First-principles data

substitutional S (on Si) at the (113) twin interface in Strukturbericht C54 TiSi₂, areal solute density 1.4 atoms/nm², lattice parameters ordered a < b < c / DFT-PBEsol (remark: not checked against measurements) / minimum E_seg with respect to an equivalent bulk TiSi₂ site (negative if bound): -0.35 eV